DFT results

Calculations on the gas-phase dissociation SnMe(OMe)2⁻ → Sn(OMe)2⁻ + CH3 with ωB97M-V//ωB97X-D3(BJ) (remark: not checked against measurements) yield a dissociation energy D_0 of 2.56 eV.